compound	system	functional	remark	segregation energy from a substitutional site in bulk HfO2 (negative if bound) (most stable site) [eV]
Al substituting for Hf at the (-111) twin boundary in monoclinic HfO2	charge -1, one solute atom per 1.32 nm²	DFT-r2SCAN	not checked against measurements; no finite-size charge correction; the two grains differ in potential	-0.60